Computed values

We ran DD-PBE0 on HSE06 geometries on the complex formed by a nitrogen vacancy and hydrogen in an interstitial position (V_N–H_i) in beta-Si3N4 (charge -3, spin 1/2, on the N site with 3 Si at a mean 1.74 Å, about Cs symmetry, nucleus: N with 3 Si at 1.68 to 1.96 Å, 1.96 Å from the atom with the most spin, mean of 2 alike) and found that its isotropic part of the nitrogen-14 hyperfine tensor is 10.9 MHz, its b(¹⁴N) in A∥ = a + 2b is 0.97 MHz, its ¹⁴N NQCC is -2.00 MHz and its local spin population from Voronoi analysis is 0.023 electrons.